transition-state theory on r2SCAN+rVV10 predicts that tricarbonyl(2,3-dimethylbutadiene)ruthenium adsorbed on a full inhibitor layer of butanal (bound by butanal → C4H8O*; 0.9 per nm²) on a-Si3N4 with an areal density of 4.3 per nm² for NH2 and 4.3 per nm² for NH (1.16 nm² supercell) (remark: not checked against measurements; one patch of a glass that a learned potential made; the slab has a lower form; with estimated vibrations) has an Arrhenius parameter E_a of molecular desorption at 250 °C of 0.67 eV, a log10 of the frequency factor for molecular desorption in s⁻¹ at 250 °C of 18.4, a log10(k_des/s⁻¹) for molecular desorption at 150 °C of 10.4, a log10(k_des/s⁻¹) for molecular desorption at 250 °C of 11.9 and a log10(k_des/s⁻¹) for molecular desorption at 350 °C of 13.0. transition-state theory on ωB97M-V//r2SCAN+rVV10 gives (ethylcyclopentadienyl)(pyrrolyl)ruthenium adsorbed on methylated amorphous SiO2 with 2.8 × 10¹⁴ Si-CH3/cm² and 1.4 × 10¹⁴ OH/cm² (SiOCH model) (1.45 nm² supercell) (remark: not checked against measurements; one patch of a glass that a learned potential made; the slab may have a lower form) an Arrhenius parameter E_a of molecular desorption at 250 °C of 0.98 eV, a log10(k_des/s⁻¹) for molecular desorption at 150 °C of 6.7, a log10(k_des/s⁻¹) for molecular desorption at 250 °C of 8.9, a log10(k_des/s⁻¹) for molecular desorption at 350 °C of 10.4 and a log10(k_des/s⁻¹) for molecular desorption at 450 °C of 11.5.